Computed values

TaCoNi2Al4 [P4/mmm, #123] | DFT (r2SCAN) | D_calc 7.394 g/cm3 | average nearest-neighbor distance 2.531 Å | a-axis lattice constant 3.962 Å | lattice parameter c 6.654 Å | mean distance between the tantalum site and the 12 closest atoms 2.741 Å
Sc3Ti3FeBiSb [P-62c, #190] | DFT (PBEsol) | formation energy per atom -0.48 eV/atom
CrSnS2 [R-3m, #166], spin-parallel state | WC | net spin moment 0.72 μB per atom
Ba2ZrSnS6 [Pmn21, #31] | DFT (PBEsol) | formation energy per atom -1.49 eV/atom